Within PET-OMat-S (machine-learned potential), bct tin (I4/mmm) (under biaxial strain of -2.4% in the (110) plane) is found to have a strain energy per atom of 3.564 meV/atom and an average of the two in-plane principal stresses (tension taken as positive) of -0.828 GPa.
Within PBEsol, MgGdFe4 (F-43m) (remark: not the ground state) is found to have an E$_{f}$ of 0.03 eV per atom.